DFT results

[r2SCAN meta-GGA] Zr6RuSi2 (P-62m, hexagonal): cell parameter a = 7.579 Å, length of lattice vector c = 3.564 Å, crystal density = 6.599 g/cc, average nearest-neighbor distance ⟨dNN⟩ = 2.776 Å, mean separation ⟨d⟩ between silicon and its 9 closest neighbors = 2.883 Å
[r2SCAN meta-GGA] La2MoO6 (I41/acd, tetragonal): cell parameter a = 5.800 Å, length of lattice vector c = 32.12 Å
[r2SCAN meta-GGA] RuPtNi2Al4 (P4mm, tetragonal): cell parameter a = 3.006 Å, length of lattice vector c = 11.34 Å, crystal density = 8.449 g/cc, average nearest-neighbor distance ⟨dNN⟩ = 2.529 Å, smallest interatomic separation = 2.500 Å
[r2SCAN meta-GGA] CaMgAl4 (F-43m, cubic): cell parameter a = 7.819 Å